Simulation summary

HSE06 hybrid DFT gives a (11-20)-oriented surface of CdHgSTe [P3m1] (d_slab = 8.7 Å) an E_vac − E_CBM of 4.0 eV.